{"formula": "zinc telluride (ZnTe)", "sg": "#160", "xc": "DSH+SOC", "calculated electronic band gap [eV]": 2.34, "experimental value": "ZnTe (F-43m): band gap 2.26 eV (bulk)"}
{"formula": "Be4HgS5", "sg": "#160", "xc": "hybrid DFT (HSE06)", "calculated electronic band gap [eV]": 2.06}
{"formula": "Mg4CdZnO6", "sg": "P-3m1", "case": "-2.4% uniaxial strain along [0001]", "xc": "mBJ", "calculated electronic band gap [eV]": 3.88}
{"formula": "TaNb3CN3", "sg": "#99", "xc": "PBEsol+DMFT", "calculated electronic band gap [eV]": 0.00}
{"formula": "orthorhombic SiS2", "sg": "Ibam", "case": "-2.25% uniaxial strain along [010], other dimensions held", "xc": "HSE06+D3(BJ)", "calculated electronic band gap [eV]": 3.83}
{"formula": "stannite-type Cu2HgSnSe4", "xc": "HISS", "calculated electronic band gap [eV]": 0.83, "experimental value": "band gap 0.17 eV (tetragonal)"}
{"formula": "W5Nb3", "sg": "#115", "xc": "WC", "calculated electronic band gap [eV]": 0.00}
{"formula": "MgAl2O4", "sg": "Cmcm", "case": "+1.5% uniaxial strain along [100]", "xc": "HISS", "calculated electronic band gap [eV]": 8.33}
{"formula": "RaGaO6I", "sg": "#149", "xc": "DFT (PBEsol)", "calculated electronic band gap [eV]": 2.34}
{"formula": "Pb2TeBr2", "sg": "#166", "case": "on the lattice of Pb2TeI2", "xc": "LDA (VWN)+SOC", "calculated electronic band gap [eV]": 1.08}
{"formula": "W10AgAu", "sg": "C2/m", "case": "on the lattice of Ta10AgAu", "xc": "hybrid DFT (HSE06)", "calculated electronic band gap [eV]": 0.00}
{"formula": "magnesium dicarbide (MgC2)", "sg": "#136", "xc": "hybrid DFT (HSE06)", "calculated electronic band gap [eV]": 3.77}
{"formula": "N2S3O", "sg": "#9", "xc": "HSE06+D3(BJ)", "calculated electronic band gap [eV]": 3.14}
{"formula": "CdBe7S5Se3", "sg": "P3m1", "case": "+1.5% biaxial strain in the (0001) plane, other dimensions held", "xc": "DD-r2SCANH", "calculated electronic band gap [eV]": 3.61}
{"formula": "BeZn3Se4", "sg": "#215", "xc": "hybrid DFT (HSE06)", "calculated electronic band gap [eV]": 2.94}
{"formula": "Ag2ZnSiS4", "sg": "#7", "case": "-3% uniaxial strain along [001]", "xc": "hybrid DFT (HSE06)", "calculated electronic band gap [eV]": 2.94, "experimental value": "unstrained Ag2ZnSiS4 (Pc): optical gap 3.28 eV"}